the reactant complex of the gas-phase abstraction Cu(dmap)2 + CH3 → Cu(CH3N(CH3)CH2C(CH3)O)(dmap) + CH4 (singlet; dmap: 1-dimethylamino-2-propoxide) was studied in PW6B95-D3(BJ)//ωB97X-D3(BJ) (remark: not checked against measurements), where its enthalpy at 298 K relative to the separated reactants equals -48.6 kJ/mol.
Within ωB97M-V//ωB97X-D3(BJ), the reactant complex of the gas-phase abstraction Pt(CH3)3Cp + F → Pt(CH2)(CH3)2Cp + HF (multiplicity = 2) (remark: not checked against measurements) is found to have an enthalpy at 298 K relative to the separated reactants of -172.5 kJ/mol.
Within ωB97M-V//ωB97X-D3(BJ), the product complex of the gas-phase abstraction Ru(EtCp)(dmpd) + F → Ru(cyclo[C(CHCH3)CHCHCHCH])(dmpd) + HF (doublet; dmpd: 2,4-dimethylpentadienyl) (remark: not checked against measurements) is found to have an enthalpy at 298 K relative to the separated reactants of -222.8 kJ/mol.
an intermediate of the gas-phase ligand exchange Rh(EtCp)(chd) + AlCl3 → Rh(chd)Cl + Al(EtCp)Cl2 (singlet, with both the old and the new bonds; chd: 1,3-cyclohexadiene) was studied in PBE0-D3(BJ)//ωB97X-D3(BJ) (remark: not checked against measurements), where its enthalpy at 298 K relative to the separated reactants equals -44.7 kJ/mol.
Within PW6B95-D3(BJ)//ωB97X-D3(BJ), the gas-phase V(N(CH3)2)4·CH3 complex preceding the abstraction that gives V(CH3NCH2)(N(CH3)2)3 and CH4 (in the S = 1 spin state) (remark: not checked against measurements) is found to have an enthalpy at 298 K relative to the separated reactants of -4.8 kJ/mol.
Within r2SCAN-D4//ωB97X-D3(BJ), the entrance-channel complex of the protolysis TiCl4(g) + CH3C(O)OH(g) → Ti(CH3C(O)O)Cl3(g) + HCl(g) (singlet state) (remark: not checked against measurements) is found to have an enthalpy at 298 K relative to the separated reactants of -49.7 kJ/mol.
Within r2SCAN-D4//ωB97X-D3(BJ), the product complex of the gas-phase protolysis Ti(N(CH3)2)3Cp + HCOOH → Ti(N(CH3)2)2(HCOO)Cp + HN(CH3)2 (singlet) (remark: not checked against measurements) is found to have an enthalpy at 298 K relative to the separated reactants of -103.4 kJ/mol.
Within ωB97M-V//ωB97X-D3(BJ), an intermediate of the gas-phase ligand exchange WH3F3 + BH3 → WH4F2 + BH2F (singlet, with both the old and the new bonds) (remark: not checked against measurements) is found to have an enthalpy at 298 K relative to the separated reactants of -105.2 kJ/mol.